- BaRu2BP [I4mm, no. 107], (100) surface, thickness t = 8.0 Å: PET-OMAD-S (machine-learned potential) specific surface energy 1.75 J/m2
- Ti3Ge [Cmcm], (010) surface, 9.1 Å film: WC (remark: doubtful: it includes the strain energy of another functional's geometry) specific surface energy 1.88 J/m2
- ReAl12 [Im-3], (001) surface, 3.7 Å film: GGA-PBEsol specific surface energy 1.39 J/m2
- Fe6SiGe2 [P-62m, no. 189], (10-10) surface, thickness t = 5.6 Å: HSEsol (remark: doubtful: it includes the strain energy of another functional's geometry) specific surface energy 1.59 J/m2
- PbSnSe2 [R-3m, no. 166], (11-20) surface, thickness t = 6.4 Å: r2SCAN+SOC (remark: doubtful: it includes the strain energy of another functional's geometry) specific surface energy 0.46 J/m2
- Ga2MnWO8 [Cmmm, no. 65], (010) surface, thickness t = 10.0 Å: HSE (remark: doubtful: it includes the strain energy of another functional's geometry) specific surface energy 0.22 J/m2
- Mg2ZnN2 [C2/m, no. 12], (100) surface, thickness t = 18.5 Å: DFT-LDA (remark: doubtful: it includes the strain energy of another functional's geometry) specific surface energy 1.38 J/m2
- LiLa2O3H [Immm, no. 71], (010) surface, thickness t = 5.6 Å: BLYP+D3 (remark: doubtful: it includes the strain energy of another functional's geometry) specific surface energy 1.67 J/m2
- LaRuSbO6 [P312, no. 149], (11-20) surface, thickness t = 7.9 Å: HSE specific surface energy 1.24 J/m2
- V5Al2 [C2/m, no. 12], (001) surface, thickness t = 19.9 Å: PET-OMat-S (machine-learned potential) specific surface energy 2.36 J/m2
- Ba4As2O [I4mm, no. 107], (100) surface, thickness t = 12.6 Å: HSE (remark: doubtful: it includes the strain energy of another functional's geometry) specific surface energy 0.56 J/m2
- Y5SiSe5 [C2/m], (100) surface, 12.1 Å film: DFT-LDA (remark: doubtful: it includes the strain energy of another functional's geometry) specific surface energy 1.37 J/m2
- LaPt4Zn2Al [R-3m, no. 166], (10-10) surface, thickness t = 6.2 Å: vdW-DF3-opt2 (remark: doubtful: it includes the strain energy of another functional's geometry) specific surface energy 1.60 J/m2
- SrCuPtGe2 [I-4m2, no. 119], (100) surface, thickness t = 6.4 Å: PET-OMAD-S (machine-learned potential) specific surface energy 0.92 J/m2
- Pb3SnS4 [P21/m, no. 11], (010) surface, thickness t = 8.3 Å: DFT-LDA (remark: doubtful: it includes the strain energy of another functional's geometry) specific surface energy 0.35 J/m2
- TaRh2 [Cmmm, no. 65], (010) surface, thickness t = 17.9 Å: DFT-LDA (remark: doubtful: it includes the strain energy of another functional's geometry) specific surface energy 3.09 J/m2